Computed values

Within DFT-r2SCAN, Li3SbO4 (010) (P2/c) is found to have a surface energy per unit area of 0.99 J m-2.

CsSmCdSe3 (011) (Cmcm) was studied in r2SCAN+rVV10, where its surface energy per unit area equals 0.49 J m-2.

The (110) surface of Ti2VPd (P4/mmm) was studied in DFT-r2SCAN, where its surface energy per unit area equals 1.97 J m-2.

LaYO3 (101) (Ibca) was studied in DFT-r2SCAN, where its surface energy per unit area equals 1.07 J m-2.

ThSn2 (010) (Cmcm) was studied in r2SCAN+rVV10, where its surface energy per unit area equals 1.26 J m-2.

The (20-1) surface of La3Mg7Ir4 (C2/m) was studied in DFT-r2SCAN, where its surface energy per unit area equals 1.04 J m-2.

BiMg2FeO6 (10-14) (R3) was studied in DFT-r2SCAN (remark: may be polar), where its surface energy per unit area equals 1.32 J m-2.

Zr4N (010) (Cmce) was studied in DFT-r2SCAN, where its surface energy per unit area equals 1.71 J m-2.